The Cu_In defect in bixbyite indium(III) oxide (charge 0, spin 1, on the In site with 6 O at a mean 2.18 Å, about S6 symmetry, nucleus: In with 6 O at 2.13 to 2.22 Å, 3.3 Å from the atom with the most spin, mean of 6 alike) was studied in DD-PBE0 on HSE06 geometries, where its CQ(¹¹⁵In) equals 120 MHz and its Voronoi atomic spin population ρ equals -0.002 electrons.

The V_In-H_i complex in monoclinic IGZO (InGaZnO4) (P2/m, #10) (Ga and Zn ordered in rows, charge -1, spin 1/2, on the In site with 6 O at a mean 2.19 Å, about Cs symmetry, nucleus: In with 6 O at 2.10 to 2.27 Å, 2.23 Å from the atom with the most spin, mean of 2 alike) was studied in HSE06 hybrid DFT, where its CQ(¹¹⁵In) equals 158 MHz, its EFG asymmetry parameter η equals 0.50, its Voronoi atomic spin population ρ equals -0.005 electrons, its Ns↑ − Ns↓ in the atom's PAW sphere equals -0.003 electrons and its PAW-sphere p spin population of the atom equals -0.005 electrons.